DFT results

Within rev-vdW-DF2, AlPSiS (space group P3m1, no. 156) is found to have an average volume per atom of 21.3 Å^3/atom.